Computed values

compound & symmetry & theory & result & measured \\
\hline
CsAg2BS3 & Pmmn & evGW0 from PBE & lowest direct quasiparticle bandgap at the evGW₀ level 2.45 eV & - \\
NbMoBe4 & F-43m & r²SCAN & total magnetic moment per atom 0.00 μB/atom & - \\
potassium disulfide & P-62m & r2SCAN+rVV10 & theoretical density 1.98 g cm⁻³; decomposition energy (negative if stable) -30 meV per atom; E_coh 3.12 eV atom⁻¹ & density = 1.973 g/cm³ \\
Li2V3O7 & P1 & r2SCAN+U & E_form -2.45 eV atom⁻¹ & - \\